Computed values

Within PBEsol, AuAg7InSn [Pm, no. 6] is found to have a density of states N(E) averaged over approximately E_F ± 0.2 eV of 0.308 states/eV per atom.

Within PET-OMat-S (machine-learned potential), BVO4 [I-4, no. 82] is found to have a volume of 15 Å³ per atom.

Within PBE+D3(BJ), WPCl [P-6m2] is found to have a calculated density of 8.190 g/cm3, an avg. NN distance r_NN of 2.505 Å, an a-axis lattice constant of 3.005 Å, a lattice parameter c of 12.98 Å and an average distance from the Cl site to its 3 nearest neighbors of 2.525 Å.

rutile (TiO2) ((100)-plane biaxial strain: +1.5%) was studied in PBE, where its lattice parameter c equals 3.008 Å, its calculated density equals 4.103 g/cm3, its avg. NN distance r_NN equals 1.972 Å, its distance from oxygen to the closest atom in its first coordination shell equals 1.972 Å, its longest O bond length in the first coordination shell equals 2.005 Å and its (100) out-of-plane strain equals -1.811 %. As measured, unstrained TiO2 (rutile, P42/mnm) has a = 4.592, c = 2.957 Å and a density of 4.24 g/cm³ (specific gravity).